* Si(111):H with one H per top Si, etch step (*Si)2SiCl2 + HCl(g) → (*Si)SiCl3 + *SiH (HCl breaking the Si-Si back bond; once the site has reacted with 1 HCl), 1.15 nm² surface cell: RPBE//r2SCAN+rVV10 (remark: r2SCAN+rVV10 missed its lab check on barriers) activation energy from the adsorbed state 2.00 eV, TS energy relative to separated reactants 2.02 eV, backward reaction barrier 2.05 eV
* a-SiO2 with Si-CH3 species at an areal density of 4.1 nm⁻², etch step (*O)2Si(CH3)2 + HF(g) + NH3(g) → (*O)2SiF(CH3) + CH4(g) + NH3(g) (HF replacing CH3, with NH3 as the proton's relay), 1.45 nm² slab cell, reaction at the Si with starting bonds of 1.64 and 1.65 Å to O and 1.84 and 1.85 Å to C, of which the 1.84 Å one is cleaved: HSE06-D3(BJ)//r2SCAN+rVV10 (remark: r2SCAN+rVV10 missed its lab check on barriers; a higher saddle may lie on the way; may include the release of crowding strain; one patch of a glass that a learned potential made; one site of one small amorphous model) activation energy from the adsorbed state 1.59 eV, barrier height relative to the separated reactants 0.52 eV, reverse activation energy relative to the adsorbed products 2.78 eV